DFT results

vitreous GeSe, reaction Ge-Ge + NH3 → Ge-NH2 + H-Ge of one molecule with one Ge-Ge bond, at one 2.5 Å bond picked for a low transition state, with the attacked Ge bonded to 4 Ge, and the leaving Ge to 3 Se and 1 Ge at angles of 92°, 93° and 148° to the bond, in the product by r2SCAN+rVV10 (remark: a learned potential made the glass; other bonds change too) => net atomic charge on the attacked Ge (Bader) 0.47 e, leaving Ge Bader charge 1.26 e, net atomic charge of the molecule's N from Bader analysis -1.39 e, Bader charge on the transferred H atom -0.34 e
InGaZnO4 (P2/m, #10), Tc-for-Ga substitution, Ga and Zn ordered in rows, charge +1, spin 3/2, about Cs symmetry, nucleus: In with 6 O at 2.13 to 2.23 Å, 3.66 Å from the atom with the most spin, mean of 2 alike by HSE06 (remark: the isotropic part lacks core polarization) => A_iso(¹¹⁵In) 19.1 MHz, axial component of the ¹¹⁵In hyperfine tensor, (A∥ − a_iso)/2 1.32 MHz
amorphous InGaO_x (In/Ga = 1/5), O atom (bonded to 1 In and 2 Ga; 3.69 Å from the defect) at an O vacancy (charge +2; the missing O was bonded to 1 In and 2 Ga; nearest metals Ga at 2.1 Å, In at 2.3 Å, Ga at 3.1 Å, Ga at 3.5 Å and In at 3.6 Å) by r2SCAN (remark: such values missed their lab check; a learned potential made the glass) => ¹⁷O quadrupole coupling constant (C_Q) 6.08 MHz, electric field gradient asymmetry parameter 0.37
TaH3Cp2 adsorbed on N-terminated ε-TaN(10-11) by rev-vdW-DF2 (remark: this method missed its lab check on binding energies; an adsorbate's ring lies on the surface, and has nearly left its metal) => harmonic free energy of adsorption at 10 Pa and 200 °C -2.13 eV, harmonic free energy of adsorption at 10 Pa and 300 °C -1.84 eV, harmonic free energy of adsorption at 10 Pa and 400 °C -1.54 eV
alpha-Al2O3 (R-3c, #167), Ni at an interstitial site, N↑ − N↓ equivalent to 2 μB at q = +2 and 1 μB at q = +1 by DD-r2SCAN (remark: such barriers missed their lab check, and real ones can be far lower) => Marcus activation energy for electron capture by the defect in charge state +2 1.01 eV
BP (F-43m, #216), [110] tensile deformation with full transverse and shear relaxation by HSE06 on r2SCAN geometries (remark: the same calculation in r2SCAN missed its lab check; in r2SCAN an instability sets in before the peak) => theoretical tensile strength (estimated at the strain of the r2SCAN stress peak) 48.9 GPa
m-ZrO2, Ge-for-Zr substitution adjacent to a C-for-O substitution, charge -1, spin 1/2, on the O site with 4 Zr at a mean 2.21 Å, about C1 symmetry, nucleus: Zr with 6 O at 2.07 to 2.29 Å and 1 C at 2.50 Å, 2.5 Å from the atom with the most spin by HSE06 (remark: this charge is never the stable one) => ⁹¹Zr quadrupole coupling constant CQ -27.2 MHz, asymmetry parameter η 0.13, ∫(ρ↑ − ρ↓) dV over the atom's Voronoi cell 0.012 electrons, site-projected net spin of s character (PAW sphere) 0.001 electrons, PAW-sphere p spin population of the atom 0.001 electrons, integrated d spin density inside the atomic PAW sphere 0.004 electrons
interstitial H near the interface of Si3N4 on the polar faces of Al0.25Ga0.75N, in a-Si3N4, 5.7 Å from the Si3N4/Al0.25Ga0.75N(000-1) interface (N face, interface 2), bound to 1 N for q = +1 and 1 Si for q = -1 by HSE06 (remark: one site in one model; a metastable level; its rebonding leaves an atom further out short of a bond; the defect moves or rebonds away from this site; the H stays a proton, with its electrons on the stack's own atoms; its depth differs with its charge; this method missed its lab check) => Et − Ev (0/-1), Al0.25Ga0.75N 0.77 eV, EC − Et (0/-1, Al0.25Ga0.75N) 2.95 eV, Et − Ev (0/-1), a-Si3N4 0.05 eV, conduction band minimum of amorphous Si3N4 minus the (0/-1) charge transition level 4.39 eV
amorphous InGaZnO_x (In/Ga/Zn molar ratio 2/3/1), O atom (of a hydroxyl; neighbours Ga at 1.89 Å (which has 4 O), In at 2.14 Å (4 O); H at 0.990 Å; 0.99 Å from the defect) at an O vacancy holding two H (charge +2; as one H on metal and a hydroxyl; the missing O was bonded to 1 In and 2 Ga; nearest metals Ga at 1.8 Å, In at 2.2 Å, Ga at 2.5 Å, Ga at 3.4 Å and Ga at 3.8 Å) by r2SCAN (remark: such values missed their lab check; a learned potential made the glass) => ¹⁷O quadrupole coupling constant (C_Q) 5.95 MHz, electric field gradient asymmetry parameter 0.66
LaF3(0001) surface, ligand transfer F* + BCl3 → Cl* + BFCl2, which hands Cl to a top La atom (originally bonded to 9 F; already with 2 Cl in place of as many F), in-plane supercell area: 1.33 nm2 by transition-state theory on r2SCAN+rVV10 (remark: this method missed its lab check on barriers; other bonds change too; the products lie above the transition state; the saddle may be that of another motion) => base-10 logarithm of the forward rate constant in s⁻¹ at 150 °C, with the adsorbed state as the initial state 9.1, base-10 logarithm of the forward rate constant in s⁻¹ at 250 °C, with the adsorbed state as the initial state 9.8, base-10 logarithm of the forward rate constant in s⁻¹ at 350 °C, with the adsorbed state as the initial state 10.2
HfC (Fm-3m, #225), sheared along [11-2] on (111), cell otherwise free to relax by RPBE => true stress in shear at 1.4% strain 2.58 GPa, true stress in shear at 3.5% strain 6.51 GPa, true stress in shear at 7% strain 13.1 GPa, true stress in shear at 10.5% strain 19.5 GPa, true stress in shear at 14% strain 25.5 GPa, true stress in shear at 17.5% strain 31.1 GPa
missing O atom near the interface of amorphous HfO2 with amorphous Al2O3, 0.9 Å deep in the a-Al2O3 layer measured from interface 1, bonded to 2 Al and 1 Hf by HSE06 (remark: one site in one model; a metastable level; this method missed its lab check) => optical (vertical) transition level ε_opt(+1→0) with respect to the valence band maximum of amorphous HfO2 4.63 eV, relaxation energy after the vertical transition from charge +1 to 0 1.26 eV, optical (vertical) transition level ε_opt(0→+1) with respect to the valence band maximum of amorphous HfO2 1.96 eV, relaxation energy after the vertical transition from charge 0 to +1 1.40 eV, ΔQ = (Σ mi ΔR_i²)^½ between charge states +1 and 0 3.7 amu^½ Å
zinc-blende GaP, P-on-Ga antisite, charge +1, spin 1/2, about C3v symmetry, nucleus: P with 1 P at 2.25 Å and 3 Ga at 2.39 to 2.43 Å, 3.92 Å from the atom with the most spin, mean of 3 alike by PBEsol on HSE06 geometries => ∫(ρ↑ − ρ↓) dV over the atom's Voronoi cell 0.066 electrons
gas-phase dissociative ionization e⁻ + GeMe3(NiPr2) → GeMe3⁺ + NiPr2 + 2 e⁻ by ωB97M-V//ωB97X-D3(BJ) (remark: not checked against measurements) => thermodynamic threshold energy at 0 K 9.37 eV
a Ge dangling bond (backed by two Si and one Ge) near the interface of SiO2 on relaxed Si0.5Ge0.5(001), 0.5 Å into the Si0.5Ge0.5 from interface 2, total charge +1, reaction: Ge-H + H on an anion → bare Ge + H2 by HISS (remark: one path at one site in one model; the same calculation in HSE06 missed its lab check) => ETS − EIS 0.52 eV, reverse activation energy 0.19 eV, EFS − EIS 0.33 eV
Si-I, C at an interstitial site, N↑ − N↓ equivalent to 1 μB at q = +1 and 0 μB at q = 0 by r2SCAN (remark: this method missed its lab check) => E(1+/0) - E_VBM 0.13 eV, E_CBM - E(1+/0) 0.65 eV [measured: Si (Fd-3m): defect level above the valence band 0.27 eV (for C, interstitial, donor, (+/0)), defect level below the conduction band 0.9 eV (for C, donor (+/0), interstitial)]